Relaxed structures from a DFT study of Fe on Si's site at the Si core of the 90° Shockley partial in SiC (F-43m)

They can include metastable forms and reference structures, such as a clean host or a free molecule. Learned potentials proposed many of the starting structures, and made any amorphous part.

The defect in the dipole's cell (C288FeSi287, charge +1, net moment 3 μB), relaxed in r2SCAN:
576
Lattice="15.0888 -15.1411 0.0158 16.9147 15.1411 -0.0209 0 0 12.3218" pbc="T T T"
C 15.714 -12.927 0.012
Si 17.461 -12.283 0.015
C 12.055 -10.416 0.011
C 17.397 -10.397 0.01
Si 13.837 -9.78 0.01
C 8.443 -7.883 0.017
C 13.823 -7.884 0.007
Si 15.608 -7.255 0.006
C 15.644 -5.364 0.004
C 20.928 -5.381 0.006
Si 22.701 -4.785 0.022
Si 6.611 -4.692 0.012
Si 17.432 -4.735 0.002
C 22.753 -2.901 0.023
C 27.848 -2.918 0.007
C 6.552 -2.787 0.009
Si 2.883 -2.195 0.012
C 2.631 -0.307 0.034
C 14.271 -0.315 0
Si 0.817 0.322 0.005
Si 6.103 0.391 0.033
Si 10.906 0.493 0.047
C 16.268 2.211 -0.005
C 27.269 2.157 0.005
Si 29.045 2.828 -0.005
C 18.15 4.734 -0.001
C 23.548 4.682 0.028
C 12.852 4.753 0.001
Si 25.351 5.328 0.005
Si 14.624 5.373 0
Si 19.95 5.355 0.004
C 9.341 7.239 -0.002
C 14.632 7.25 0.004
C 19.968 7.256 0.002
Si 11.105 7.852 0.019
Si 16.4 7.886 -0.001
Si 21.759 7.889 0.007
C 11.083 9.713 0.047
C 16.365 9.774 -0.004
C 21.74 9.797 -0.003
Si 12.829 10.355 0.005
Si 18.131 10.409 -0.007
C 18.038 12.299 -0.014
Si 14.473 12.907 -0.017
Si 23.544 2.755 0.065
Si 24.524 -2.324 0.17
C 25.057 -0.5 0.606
C 26.592 -0.494 1.316
Fe 8.685 0.459 1.276
C 13.055 -12.936 1.547
C 14.74 -10.407 1.549
C 20.034 -10.366 1.535
Si 16.506 -9.771 1.549
C 11.13 -7.888 1.548
C 16.492 -7.885 1.546
C 21.778 -7.883 1.539
Si 12.93 -7.257 1.548
Si 18.261 -7.25 1.545
C 12.965 -5.353 1.546
C 18.292 -5.369 1.542
C 7.55 -5.3 1.55
Si 20.067 -4.753 1.545
Si 9.365 -4.672 1.515
Si 14.772 -4.732 1.544
C 20.149 -2.869 1.538
C 14.875 -2.838 1.543
C 9.405 -2.734 1.466
Si 11.311 -2.169 1.52
Si 16.694 -2.206 1.536
C 22.17 -0.382 1.487
C 11.641 -0.286 1.55
C 16.926 -0.319 1.521
Si 13.459 0.34 1.537
Si 18.757 0.311 1.495
Si 30.177 0.311 1.511
C 3.269 2.23 1.537
C 13.625 2.221 1.534
C 18.955 2.199 1.526
C 8.446 2.348 1.516
Si 20.793 2.804 1.532
Si 4.987 2.909 1.524
Si 10.199 2.931 1.542
Si 15.417 2.851 1.535
C 15.488 4.735 1.54
C 20.844 4.709 1.542
C 26.244 4.665 1.539
C 10.216 4.783 1.539
Si 6.697 5.404 1.514
Si 11.987 5.378 1.546
Si 17.273 5.368 1.539
C 17.29 7.259 1.54
C 22.667 7.252 1.549
Si 13.748 7.872 1.547
Si 19.072 7.891 1.54
C 13.715 9.748 1.548
C 19.045 9.789 1.536
Si 15.465 10.395 1.536
Si 20.825 10.431 1.536
C 15.375 12.28 1.524
Si 17.114 12.93 1.524
C 16.894 14.821 1.519
Si 14.816 -12.296 1.551
Si 11.131 -9.807 1.552
Si 23.547 -7.292 1.55
Si 7.544 -7.236 1.56
C 23.543 -5.446 1.558
Si 25.293 -4.838 1.625
C 3.836 -2.81 1.556
Si 21.925 -2.272 1.552
Si 26.967 -2.33 1.554
Si 5.622 -2.145 1.569
C 5.367 -0.254 1.611
Si 3.49 0.346 1.563
Si 26.269 2.725 1.552
Si 22.653 5.327 1.567
C 11.987 7.239 1.556
C 25.264 -2.995 1.714
C 24.383 2.107 1.656
Si 23.92 0.232 1.868
Si 8.574 -2.119 3.044
C 9.085 -0.279 3.045
C 29.282 -0.337 3.011
Si 21.339 0.268 3.016
Si 27.404 0.264 2.963
C 15.719 -12.927 3.09
Si 17.466 -12.285 3.095
C 12.051 -10.424 3.089
C 17.397 -10.402 3.089
Si 13.834 -9.784 3.088
Si 19.148 -9.758 3.085
C 8.442 -7.886 3.097
C 13.824 -7.888 3.086
C 19.132 -7.887 3.084
Si 15.608 -7.257 3.085
Si 20.895 -7.271 3.082
Si 10.237 -7.237 3.085
C 15.645 -5.366 3.082
C 20.904 -5.416 3.084
C 10.257 -5.306 3.074
Si 22.67 -4.845 3.091
Si 12.079 -4.707 3.084
Si 17.432 -4.736 3.081
Si 6.651 -4.647 3.097
C 22.676 -3.019 3.088
C 27.851 -2.903 3.102
C 12.155 -2.802 3.086
C 17.533 -2.848 3.076
C 6.645 -2.675 3.098
Si 2.872 -2.198 3.089
Si 14.015 -2.197 3.082
Si 19.325 -2.224 3.075
C 2.636 -0.307 3.086
C 14.254 -0.309 3.088
C 19.542 -0.335 3.052
Si 0.828 0.323 3.07
Si 16.087 0.325 3.071
Si 10.834 0.378 3.099
C 11.016 2.248 3.075
C 16.274 2.211 3.071
C 21.655 2.156 3.094
C 27.245 2.162 3.065
C 5.829 2.348 3.079
Si 18.082 2.841 3.069
Si 29.034 2.817 3.061
Si 12.79 2.863 3.082
Si 7.573 2.968 3.055
C 12.845 4.738 3.084
C 18.155 4.734 3.076
C 23.545 4.68 3.128
C 7.577 4.814 3.057
Si 25.352 5.324 3.087
Si 9.343 5.403 3.077
Si 14.619 5.366 3.082
Si 19.955 5.357 3.081
C 14.629 7.245 3.084
C 9.339 7.253 3.082
C 19.976 7.263 3.079
Si 11.109 7.849 3.102
Si 16.397 7.883 3.08
Si 21.771 7.902 3.085
C 11.092 9.7 3.128
C 16.363 9.771 3.076
C 21.763 9.827 3.077
Si 12.829 10.359 3.094
Si 18.127 10.407 3.074
C 18.032 12.296 3.064
Si 14.468 12.916 3.056
Si 6.021 0.503 3.218
Si 23.532 2.756 3.185
Si 24.358 -2.348 3.267
C 23.843 -0.514 3.731
Si 8.106 0.528 4.34
C 22.302 -0.502 4.403
C 26.736 -0.381 4.548
C 13.04 -12.94 4.623
Si 14.809 -12.301 4.628
C 14.735 -10.41 4.629
C 20.029 -10.363 4.635
Si 11.15 -9.785 4.63
Si 16.503 -9.774 4.628
C 11.141 -7.876 4.623
C 16.489 -7.887 4.626
C 21.777 -7.874 4.625
Si 12.935 -7.251 4.624
Si 18.258 -7.253 4.623
Si 23.547 -7.279 4.638
Si 7.543 -7.238 4.638
C 12.971 -5.352 4.618
C 18.287 -5.375 4.622
C 23.545 -5.427 4.644
C 7.549 -5.305 4.635
Si 20.061 -4.765 4.622
Si 9.363 -4.673 4.627
Si 14.775 -4.731 4.62
C 20.135 -2.892 4.619
C 3.81 -2.832 4.626
C 14.88 -2.84 4.615
C 9.399 -2.738 4.63
Si 21.907 -2.328 4.61
Si 26.962 -2.272 4.632
Si 5.575 -2.152 4.635
Si 11.292 -2.155 4.647
Si 16.695 -2.205 4.615
C 16.923 -0.318 4.609
Si 3.422 0.337 4.646
Si 13.43 0.343 4.64
Si 18.735 0.315 4.596
Si 30.156 0.309 4.57
C 3.255 2.229 4.625
C 13.635 2.222 4.619
C 18.943 2.204 4.613
C 8.437 2.334 4.58
Si 15.422 2.849 4.615
Si 20.773 2.818 4.619
Si 26.34 2.805 4.637
Si 4.976 2.912 4.63
Si 10.194 2.917 4.612
C 15.492 4.735 4.619
C 20.837 4.719 4.626
C 26.28 4.71 4.622
C 10.215 4.775 4.613
Si 22.646 5.338 4.649
Si 6.693 5.412 4.606
Si 11.985 5.377 4.628
Si 17.275 5.366 4.618
C 11.988 7.239 4.638
C 17.289 7.256 4.619
C 22.664 7.257 4.63
Si 13.749 7.87 4.627
Si 19.07 7.885 4.62
C 13.718 9.743 4.627
C 19.038 9.78 4.614
Si 15.465 10.397 4.615
Si 20.816 10.419 4.616
C 15.373 12.286 4.602
Si 17.114 12.931 4.602
C 16.895 14.824 4.584
Si 25.302 -4.824 4.683
C 25.28 -2.974 4.739
C 5.176 -0.284 4.684
C 11.573 -0.268 4.681
C 24.557 2.141 4.741
Si 24.989 0.258 4.953
C 7.802 -0.289 6.008
Si 21.51 0.26 6.046
Si 19.335 -2.22 6.15
Si 8.316 -2.145 6.107
C 19.626 -0.338 6.098
C 29.366 -0.339 6.127
Si 16.09 0.324 6.145
Si 27.57 0.263 6.082
C 21.687 2.157 6.136
Si 7.58 2.949 6.123
C 7.575 4.799 6.137
C 18.034 12.298 6.147
Si 14.474 12.908 6.144
C 15.71 -12.927 6.172
Si 17.455 -12.284 6.175
C 12.055 -10.417 6.172
C 17.394 -10.397 6.17
Si 13.837 -9.78 6.171
Si 19.144 -9.739 6.166
C 8.443 -7.884 6.178
C 13.824 -7.884 6.166
C 19.136 -7.867 6.165
Si 15.608 -7.255 6.166
Si 10.242 -7.246 6.165
Si 20.904 -7.248 6.165
C 15.644 -5.363 6.163
C 20.927 -5.378 6.167
C 10.273 -5.332 6.151
Si 22.701 -4.784 6.183
Si 6.6 -4.701 6.174
Si 12.091 -4.719 6.159
Si 17.432 -4.733 6.162
C 22.753 -2.899 6.183
C 27.848 -2.916 6.168
C 6.524 -2.807 6.171
C 12.194 -2.825 6.153
C 17.535 -2.844 6.157
Si 2.876 -2.197 6.174
Si 14.033 -2.199 6.157
C 2.621 -0.309 6.193
C 14.29 -0.314 6.153
Si 0.813 0.322 6.165
Si 6.035 0.364 6.196
C 16.276 2.212 6.155
C 27.269 2.157 6.166
C 5.871 2.259 6.154
C 11.073 2.35 6.155
Si 18.079 2.843 6.153
Si 23.543 2.755 6.225
Si 29.045 2.828 6.155
Si 12.826 2.903 6.159
C 18.152 4.733 6.16
C 23.548 4.681 6.189
C 12.867 4.767 6.165
Si 25.351 5.328 6.166
Si 9.342 5.396 6.152
Si 14.631 5.381 6.162
Si 19.95 5.354 6.165
C 9.34 7.247 6.159
C 14.637 7.256 6.166
C 19.967 7.252 6.163
Si 11.105 7.856 6.18
Si 16.402 7.889 6.16
Si 21.756 7.885 6.168
C 11.083 9.717 6.208
C 16.365 9.775 6.157
C 21.732 9.788 6.158
Si 12.83 10.357 6.166
Si 18.129 10.409 6.154
Si 24.524 -2.323 6.331
Si 10.914 0.505 6.283
C 25.058 -0.5 6.767
Si 8.814 0.513 7.327
C 26.592 -0.493 7.477
C 9.413 -2.74 7.61
C 22.169 -0.381 7.648
C 8.449 2.323 7.635
C 13.055 -12.936 7.709
Si 14.815 -12.296 7.713
C 14.739 -10.407 7.711
C 20.028 -10.363 7.695
Si 11.132 -9.808 7.713
Si 16.505 -9.771 7.71
C 11.131 -7.89 7.707
C 16.491 -7.884 7.707
C 21.775 -7.876 7.701
Si 12.931 -7.257 7.707
Si 23.546 -7.288 7.712
Si 7.545 -7.235 7.72
Si 18.261 -7.249 7.706
C 12.967 -5.354 7.704
C 18.292 -5.367 7.703
C 23.543 -5.443 7.72
C 7.552 -5.3 7.708
Si 20.067 -4.751 7.706
Si 9.369 -4.669 7.669
Si 14.773 -4.731 7.704
C 20.148 -2.868 7.699
C 3.827 -2.815 7.719
C 14.878 -2.837 7.702
Si 21.924 -2.271 7.713
Si 26.967 -2.329 7.716
Si 11.338 -2.156 7.678
Si 16.696 -2.204 7.696
Si 5.608 -2.148 7.733
C 11.758 -0.3 7.73
C 16.931 -0.318 7.681
Si 3.474 0.344 7.729
Si 13.502 0.33 7.706
Si 18.759 0.312 7.656
Si 30.178 0.311 7.674
C 3.258 2.229 7.697
C 13.647 2.22 7.698
C 18.957 2.2 7.687
Si 26.27 2.725 7.713
Si 20.794 2.804 7.693
Si 4.974 2.911 7.682
Si 15.426 2.852 7.698
Si 10.2 2.954 7.684
C 15.495 4.737 7.701
C 20.845 4.709 7.703
C 26.244 4.665 7.7
C 10.219 4.799 7.699
Si 22.654 5.327 7.728
Si 6.691 5.412 7.674
Si 11.99 5.386 7.703
Si 17.276 5.369 7.7
C 11.99 7.246 7.717
C 17.291 7.26 7.701
C 22.668 7.251 7.71
Si 13.75 7.876 7.707
Si 19.072 7.89 7.701
C 13.716 9.751 7.709
C 19.043 9.787 7.697
Si 15.465 10.396 7.697
Si 20.822 10.428 7.697
C 15.375 12.281 7.686
Si 17.114 12.93 7.686
C 16.897 14.822 7.683
Si 25.293 -4.836 7.786
C 5.321 -0.26 7.78
C 24.383 2.107 7.817
C 25.265 -2.994 7.876
Si 23.919 0.232 8.029
C 9.113 -0.283 9.028
Si 27.404 0.264 9.125
Si 13.834 -9.784 9.25
Si 19.148 -9.756 9.245
C 13.824 -7.888 9.247
C 19.132 -7.886 9.246
Si 15.608 -7.257 9.246
Si 20.895 -7.271 9.244
Si 10.238 -7.238 9.244
C 15.645 -5.366 9.243
C 20.904 -5.415 9.247
C 10.26 -5.309 9.229
Si 12.083 -4.711 9.242
Si 17.431 -4.735 9.243
C 22.676 -3.019 9.249
C 12.168 -2.809 9.246
C 17.533 -2.847 9.239
Si 14.026 -2.196 9.244
Si 19.325 -2.223 9.237
Si 8.605 -2.111 9.18
C 19.542 -0.335 9.215
C 29.282 -0.336 9.173
Si 0.83 0.323 9.239
Si 10.873 0.349 9.223
Si 16.104 0.325 9.241
Si 21.338 0.269 9.178
C 11.015 2.238 9.215
C 16.281 2.212 9.237
C 27.245 2.163 9.226
C 5.818 2.358 9.23
Si 18.086 2.842 9.232
Si 29.034 2.817 9.223
Si 12.79 2.859 9.229
Si 7.569 2.961 9.173
C 12.846 4.736 9.241
C 18.157 4.735 9.238
C 7.577 4.809 9.205
Si 25.352 5.325 9.248
Si 9.34 5.406 9.232
Si 14.619 5.365 9.24
Si 19.956 5.358 9.243
C 14.63 7.245 9.245
C 9.339 7.256 9.243
C 19.978 7.265 9.241
Si 16.398 7.884 9.241
Si 21.773 7.904 9.246
C 16.363 9.771 9.238
C 21.766 9.83 9.237
Si 18.128 10.407 9.235
C 18.033 12.297 9.228
Si 14.468 12.917 9.218
C 15.718 -12.927 9.254
Si 17.465 -12.285 9.258
C 12.052 -10.423 9.251
C 17.396 -10.402 9.251
C 8.443 -7.886 9.257
Si 22.67 -4.844 9.253
Si 6.656 -4.641 9.254
C 27.851 -2.903 9.263
C 6.655 -2.668 9.252
Si 2.874 -2.198 9.254
C 2.639 -0.306 9.262
C 14.292 -0.31 9.262
C 21.656 2.156 9.256
Si 23.532 2.756 9.346
C 23.545 4.681 9.29
Si 11.108 7.85 9.262
C 11.092 9.7 9.29
Si 12.829 10.359 9.255
Si 24.357 -2.347 9.428
Si 6.014 0.509 9.359
C 23.843 -0.513 9.892
Si 8.122 0.52 10.341
C 22.303 -0.502 10.564
C 26.735 -0.381 10.709
Si 30.156 0.309 10.733
C 8.43 2.324 10.698
Si 10.179 2.909 10.738
C 16.894 14.824 10.749
C 13.041 -12.939 10.785
Si 14.81 -12.301 10.791
C 14.736 -10.41 10.791
C 20.031 -10.361 10.796
Si 11.15 -9.784 10.791
Si 16.504 -9.774 10.791
C 11.14 -7.875 10.785
C 16.489 -7.887 10.788
C 21.78 -7.881 10.787
Si 12.935 -7.251 10.786
Si 18.258 -7.254 10.785
Si 23.548 -7.282 10.8
Si 7.545 -7.236 10.798
C 12.971 -5.353 10.781
C 18.287 -5.375 10.784
C 23.545 -5.429 10.806
C 7.554 -5.301 10.794
Si 20.061 -4.766 10.784
Si 25.302 -4.825 10.844
Si 9.37 -4.676 10.78
Si 14.775 -4.732 10.783
C 20.134 -2.892 10.78
C 3.824 -2.825 10.787
C 14.881 -2.841 10.782
C 9.42 -2.749 10.771
Si 21.907 -2.328 10.771
Si 26.961 -2.273 10.793
Si 11.3 -2.173 10.797
Si 16.697 -2.205 10.78
Si 5.596 -2.142 10.792
C 11.57 -0.28 10.825
C 16.93 -0.319 10.78
Si 3.443 0.34 10.819
Si 13.447 0.343 10.793
Si 18.738 0.315 10.762
C 3.261 2.23 10.788
C 13.627 2.22 10.777
C 18.944 2.205 10.777
Si 15.421 2.849 10.774
Si 20.774 2.819 10.781
Si 26.34 2.805 10.799
Si 4.979 2.916 10.783
C 15.489 4.734 10.78
C 20.838 4.72 10.787
C 26.279 4.71 10.783
C 10.213 4.767 10.767
Si 22.647 5.339 10.81
Si 6.699 5.401 10.759
Si 11.981 5.372 10.781
Si 17.274 5.366 10.779
C 11.987 7.235 10.798
C 17.29 7.256 10.78
C 22.665 7.259 10.791
Si 13.748 7.868 10.786
Si 19.072 7.888 10.781
C 13.718 9.741 10.788
C 19.043 9.783 10.775
Si 15.465 10.396 10.776
Si 20.822 10.425 10.775
C 15.374 12.286 10.764
Si 17.114 12.931 10.764
C 25.279 -2.974 10.9
C 5.216 -0.274 10.86
C 24.557 2.141 10.902
Si 24.989 0.258 11.114
C 7.967 -0.291 12.027
Si 8.363 -2.152 12.247
Si 21.512 0.259 12.208
Si 27.569 0.262 12.243
Si 19.148 -9.741 12.328
C 19.138 -7.869 12.326
Si 20.907 -7.253 12.325
Si 10.241 -7.245 12.327
C 10.271 -5.329 12.315
Si 12.09 -4.721 12.322
C 12.187 -2.823 12.32
C 17.536 -2.845 12.32
Si 14.029 -2.203 12.321
Si 19.336 -2.221 12.312
C 19.629 -0.338 12.262
C 29.364 -0.34 12.288
Si 16.085 0.323 12.311
C 21.688 2.157 12.298
C 5.881 2.265 12.311
C 11.027 2.318 12.305
Si 18.077 2.843 12.314
Si 7.592 2.921 12.262
Si 12.81 2.89 12.313
C 7.585 4.781 12.299
Si 9.346 5.386 12.31
